DFT results

| Compound | Symmetry | System | Method | Remark | Surface energy σ [J m-2] |
|---|---|---|---|---|---|
| tetragonal Cu7PdP8N16 | I-4, No. 82 | (114) surface | DFT-r2SCAN | may be polar | 1.48 |
| rhombohedral BiHgO3 | R-3c, No. 167 | (0001) surface | DFT-r2SCAN | - | 0.24 |
| orthorhombic LiPd2Ag3 | Cmmm, No. 65 | (010) surface | DFT-r2SCAN | - | 1.19 |
| tetragonal Sr3Zr2O7 | I4/mmm, No. 139 | (101) surface | DFT-r2SCAN | perhaps lowered by a distortion | 1.02 |
| triclinic Fe9Ga7O24 | P1, No. 1 | (001) surface | r2SCAN+U | may be polar | 1.46 |
| CaB2C2 | I4/mcm | (101) surface | DFT-r2SCAN | - | 1.49 |
| rhombohedral HfNi3 | R-3m, No. 166 | (02-21) surface, no spin | r2SCAN+rVV10 | - | 2.76 |
| trigonal ordered KTe0.5S1.5 | P-3, No. 147 | (11-22) surface | r2SCAN+rVV10 | - | 0.32 |
| Zr6P2O | C2/m | (20-3) surface | DFT-r2SCAN | - | 1.84 |
| stillwellite-type BaBAsO5 | - | (11-20) surface | r2SCAN+rVV10 | - | 0.71 |
| orthorhombic ThFeAl4 | Pmma, No. 51 | (101) surface | DFT-r2SCAN | - | 1.59 |
| orthorhombic TiWB | Cmcm, No. 63 | (151) surface | DFT-r2SCAN | - | 3.39 |